Simulation summary

aqueous [TiCl4(H2O)2]⁻, octahedral, doublet; B3LYP-D4/C-PCM with 12 explicit outer waters; av. Ti–Cl bond distance 2.452 angstrom; average titanium–water bond length 2.090 angstrom; hydrogen-bond number NHB (donor: solute, acceptor: outer waters) 4; number of hydrogen bonds accepted from outer-sphere water molecules 6